First-principles data

compound; space group; system; method; remark; result
Al; Fm-3m; under [210] uniaxial tensile stress; r²SCAN; -; "transverse strain (perpendicular to the load and to [001], at 1% tensile strain) -0.3 %; transverse strain (perpendicular to the load and to [001], at 2.5% tensile strain) -0.6 %; transverse strain (perpendicular to the load and to [001], at 5% tensile strain) -1.1 %; transverse strain (perpendicular to the load and to [001], at 7.5% tensile strain) -1.5 %; transverse strain (perpendicular to the load and to [001], at 10% tensile strain) -1.7 %; transverse strain (perpendicular to the load and to [001], at 12.5% tensile strain) -1.8 %"
AlNi; Pm-3m; stretched along [111] with all other stress components relaxed to a constant 2 GPa hydrostatic tension, stress and strain in excess of their hydrostatic values; r²SCAN; -; "transverse strain (perpendicular to the load and to [1-10], at 1% tensile strain) -0.2 %; transverse strain (perpendicular to the load and to [1-10], at 2.5% tensile strain) -0.5 %; transverse strain (perpendicular to the load and to [1-10], at 5% tensile strain) -1.0 %; transverse strain (perpendicular to the load and to [1-10], at 7.5% tensile strain) -1.4 %; transverse strain (perpendicular to the load and to [1-10], at 10% tensile strain) -1.9 %"
Mo; Im-3m; under [100] uniaxial compressive stress; r²SCAN; -; "transverse strain (along [010], at 0.8% compressive strain) 0.2 %; transverse strain (along [010], at 2% compressive strain) 0.5 %; transverse strain (along [010], at 4% compressive strain) 1.1 %; transverse strain (along [010], at 6% compressive strain) 1.6 %; transverse strain (along [010], at 8% compressive strain) 2.3 %; transverse strain (along [010], at 10% compressive strain) 3.4 %"
Au; Fm-3m; in tension along [100], other stresses relaxed; r²SCAN; past the first instability in r2SCAN; "transverse strain (along [010], at 25% tensile strain) -6.6 %; transverse strain (along [010], at 27.5% tensile strain) -6.9 %; transverse strain (along [010], at 30% tensile strain) -7.1 %; transverse strain (along [010], at 32.5% tensile strain) -7.3 %; transverse strain (along [010], at 35% tensile strain) -7.5 %; transverse strain (along [010], at 37.5% tensile strain) -7.7 %"
Ir; Fm-3m; under [221] uniaxial tensile stress; r²SCAN; -; "transverse strain (perpendicular to the load and to [1-10], at 1% tensile strain) -0.3 %; transverse strain (perpendicular to the load and to [1-10], at 2.5% tensile strain) -0.7 %; transverse strain (perpendicular to the load and to [1-10], at 5% tensile strain) -1.3 %"
Si2W; I4/mmm; C11b, tension ∥ [001] plus a constant hydrostatic stress σh = 2 GPa (tensile), other σij relaxed, σ and ε referenced to the state under σh alone; r²SCAN; past the first instability in r2SCAN; "transverse strain (along [100], at 10% tensile strain) -1.5 %; transverse strain (along [100], at 12.5% tensile strain) -1.9 %; transverse strain (along [100], at 15% tensile strain) -2.2 %; transverse strain (along [100], at 16.2% tensile strain) -2.3 %; transverse strain (along [100], at 17.5% tensile strain) -2.4 %; transverse strain (along [100], at 20% tensile strain) -2.6 %"
MoSi2; I4/mmm; C11b structure, in tension along [001], other stresses relaxed; r²SCAN; past the first instability in r2SCAN; "transverse strain (perpendicular to the load and to [100], at 10% tensile strain) -1.6 %; transverse strain (perpendicular to the load and to [100], at 12.5% tensile strain) -1.9 %; transverse strain (perpendicular to the load and to [100], at 15% tensile strain) -2.2 %; transverse strain (perpendicular to the load and to [100], at 17.5% tensile strain) -2.5 %; transverse strain (perpendicular to the load and to [100], at 20% tensile strain) -2.8 %; transverse strain (perpendicular to the load and to [100], at 22.5% tensile strain) -3.0 %"
CoSi2; Fm-3m; fluorite structure, [100] tension superimposed on a constant hydrostatic tension of 2 GPa, other stress components relaxed, stress and strain relative to the hydrostatic state; r²SCAN; "run without spin, though a magnetic state lies lower at the highest stress; past the first instability in r2SCAN"; "transverse strain (along [010], at 30% tensile strain) -7.6 %; transverse strain (along [010], at 32.5% tensile strain) -7.9 %; transverse strain (along [010], at 35% tensile strain) -8.2 %; transverse strain (along [010], at 37.5% tensile strain) -8.4 %; transverse strain (along [010], at 40% tensile strain) -8.6 %; transverse strain (along [010], at 42.5% tensile strain) -8.9 %"